{"compound": "V_O defect in the interface region of Si4O5N2 on Si(001)", "system": "4.3 Å into the amorphous Si4O5N2 from interface 1, at a site bonded to 2 Si", "method": "r2SCAN meta-GGA", "remark": "one site in one model; shallow levels aren't counted", "stable defect charge state q from VBM to CBM of Si [e]": 0.00}
{"compound": "Si dangling bond (backed by two Si and one O) with P in place of the Si near the interface of La-doped HfO2/SiO2 on Si(001)", "system": "0.4 Å into the Si from interface 4, the lower (001) face of Si against SiO2", "method": "HSE06 hybrid DFT", "remark": "one site in one model; shallow levels aren't counted", "stable defect charge state q from VBM to CBM of Si [e]": 0.00}
{"compound": "nitrided SiO2/Si(001) system", "system": "Si dangling bond (backed by three Si, a model of the Pb1 centre) with added H near the interface, 0.6 Å into the Si from interface 2", "method": "HISS", "remark": "one site in one model; shallow levels aren't counted; a lower structure may be missing", "stable defect charge state q from VBM to CBM of Si [e]": 0.00}
{"compound": "near-interface Si dangling-bond defect in HfO2/Si(001) (three Si neighbors) after substitution of N for the undercoordinated atom", "system": "0.7 Å into the Si from interface 2, the lower (001) face of Si against HfO2", "method": "HSE06 hybrid DFT", "remark": "one site in one model; shallow levels aren't counted", "stable defect charge state q from VBM to CBM of Si [e]": 0.00}